Simulation summary

A neutral vacant W site (site 3 of 3) in ordered W₀.₇₅Mo₀.₂₅S₀.₅Te₁.₅ (space group Pmm2, #25) (24 atoms/cell) was studied in rev-vdW-DF2, where its calculated electronic gap between occupied and empty levels equals 0.000 eV.

S substituting for Se in stannite-type Cu₂HgSnSe₄ (1 out of 16) was studied in PBEsol, where its calculated electronic gap between occupied and empty levels equals 0.000 eV.

Within BEEF-vdW, Si substituting for Sb in InSb (space group P3m1, #156) (1 out of 18) is found to have a calculated electronic gap between occupied and empty levels of 0.000 eV.

Within r2SCAN+D3(BJ), Fe substituting for Mo (next to 3 S and 3 Se) in MoSSe (space group P3m1, #156) (1 out of 12) is found to have a calculated electronic gap between occupied and empty levels of 0.000 eV.